Calculated properties

DFT-PBEsol run on α-tungsten diphosphide finished: shortest W–neighbor distance in the first coordination shell = 2.457 angstrom, maximum first-shell bond length around tungsten = 3.151 angstrom